Calculated properties

| Crystal | System | Theory | Remark | Log10 of the rate constant of the reaction from the adsorbed state in s⁻¹ (250 °C) |
|---|---|---|---|---|
| H/Si₀.₅Ge₀.₅(100)-(2×1) (two H per dimer, one on each atom) | reaction Si-H* + Hf(NMe2)4 → Si-Hf(NMe2)3* + HNMe2 (Hf(NMe2)4 = tetrakis(dimethylamido)hafnium), 1.22 nm² supercell, gas pressure 10 Pa | transition-state theory on optB88-vdW//r²SCAN+rVV10 | r2SCAN+rVV10 missed its lab check on sticking probabilities; a lower path may exist; one random arrangement of the alloy; with estimated vibrations | 7.1 |